Simulation summary

When SiH4 (space group I-43m) is calculated with HSE06+D3 (remark: doubtful: two programs disagree under rVV10), the volume per atom is 14.1 Å3/atom.

We ran TASK on Li2Ge2S3 (space group C2/m, #12) (remark: doubtful) and found that its me* is 0.32 mₑ.